orthorhombic KIn$_2$Br$_3$ (space group Immm, no. 71)
functional: DFT-r2SCAN
maximum zone-centre phonon frequency ω$_{max}$ of the modelled cell: 127.0 cm⁻¹

orthorhombic Ca$_2$MgPd$_2$ (space group Immm, no. 71)
functional: DFT-r2SCAN
remark: without LO-TO splitting
top zone-centre optical mode: 278 cm⁻¹

tetragonal InAl$_4$Sb$_5$ (space group I$\bar{4}$m2, no. 119)
functional: DFT (LDA)
harmonic average of the effective mass of holes over crystal directions: 0.152 m0

tetragonal CrMoIr$_8$ (space group P4/m, no. 83)
functional: DFT-r2SCAN
remark: without LO-TO splitting
top zone-centre optical mode: 244 cm⁻¹

trigonal Hf$_2$SnS$_3$Se$_3$ (space group P3m1, no. 156), (0001) in-plane biaxial strain of +3%
functional: HSE06+D3(BJ)
average volume per atom: 23 Å3/atom

tetragonal La$_2$AlTe (space group P4/mmm, no. 123), using the La$_2$GaTe cell parameters
functional: TM
computed energy band gap: 0.0 eV

LaCuSb (space group P-6m2), on the lattice of LaPtSb
functional: PET-MAD-S 1.6 (machine-learned potential)
remark: without LO-TO splitting
top zone-centre optical mode: 167 cm⁻¹

monoclinic CsKSb$_2$O$_4$ (space group C2, no. 5)
functional: DFT-PBEsol
remark: doubtful: it relaxed to a cell whose proportions differ from the given one's by over 8%
bulk modulus K: 20 GPa

cubic BaSrNb$_2$O$_6$ (space group Fm$\bar{3}$m, no. 225), at 2.5 GPa
functional: TM
electronic DOS in a window of about ±0.2 eV centered on the Fermi energy: 0.245 states/eV per atom

orthorhombic ZnAg₂GeS₂Te₂ (space group Fmm2, orthorhombic)
functional: DFT-HSE06
E$_f$: -0.3 eV per atom

orthorhombic Na$_3$Li$_3$TePo$_2$ (space group Imm2, no. 44), +0.75% uniaxial deformation along [001]
functional: DFT-r2SCAN
remark: without LO-TO splitting
top zone-centre optical mode: 258 cm⁻¹

rhombohedral Sn$_2$Ge$_2$SSe$_3$ (space group R3m, no. 160), [11$\bar{2}$0] axis strained by +1.5%, remaining dimensions unchanged
functional: MACE-MPA-0 (machine-learned potential)
remark: without LO-TO splitting
top zone-centre optical mode: 220 cm⁻¹

monoclinic PbTiO$_3$ (space group P2$_1$/m, no. 11), (100) in-plane biaxial strain of +3%
functional: DFT-HSE06
computed minimum direct band gap: 4.258 eV
strain energy E$_s$: 7.778 meV atom⁻¹
avg. in-plane stress (+ = tension): 2.592 GPa

cubic Cr$_3$Si (space group Fm$\bar{3}$m, no. 225), using the Co$_3$Si cell parameters
functional: DFT-r2SCAN
remark: doubtful
magnetic moment per atom: 0.5 μB per atom

rhombohedral K$_2$RbBiF$_6$ (space group R3, no. 146), (11$\bar{2}$0) in-plane biaxial strain of +1%
functional: DFT-r2SCAN
c-axis lattice parameter: 16.36 angstrom
density: 3.875 g/cm^3
mean nearest-neighbour distance: 2.385 angstrom
shortest K–neighbor distance in the first coordination shell: 2.606 angstrom
longest K–X distance (X = first-shell neighbor): 2.735 angstrom
strain along the (11$\bar{2}$0) plane normal: -0.985 %

orthorhombic CsLi$_2$Sb (space group Pmmn, no. 59)
functional: DFT-r2SCAN
remark: doubtful
⟨ε$_∞$⟩: 5.673
orientationally averaged refractive index in the long-wavelength limit: 2.382

211 MAX phase Hf$_2$AlC
functional: DFT-PBEsol
bulk modulus K: 144 GPa

cubic Ba$_6$SnGeO$_2$ (space group Fm$\bar{3}$m, no. 225)
functional: MACE-MPA-0 (machine-learned potential)
Debye temperature derived from elastic moduli: 216.5 K

orthorhombic RuMo$_3$CN (space group Imm2, no. 44)
functional: SevenNet-0 (machine-learned potential)
frequency of the lowest Γ-point optical mode (negative values denote imaginary frequencies): -59.07 cm⁻¹

monoclinic IrIn$_2$ (space group C2/m, no. 12)
functional: vdW-DF2
average volume per atom: 24 Å3/atom

Mg2LaZn2 (space group Fmmm)
functional: DFT-PBEsol
length of lattice vector a: 6.097 angstrom
unit cell dimension b: 6.107 angstrom
c-axis lattice parameter: 11.99 angstrom
density: 4.735 g/cm^3
mean nearest-neighbour distance: 2.762 angstrom
average distance between Zn and its 5 nearest neighbours: 2.722 angstrom

c-Zr3N4 (space group I-43d), +1% biaxial strain in the (110) plane
functional: DD-RSH-CAM
computed energy band gap: 1.5 eV
lab value: unstrained Zr3N4 (cubic (c-Zr3N4), I-43d): band gap = 1.6 eV

rhombohedral Ca$_3$Al$_2$Se$_6$ (space group R3, no. 146)
functional: r2SCAN+rVV10
average electron effective mass: 0.31 m0

monoclinic HgYOSe (space group C2, no. 5)
functional: TM
remark: doubtful
E$_f$: -2.0 eV per atom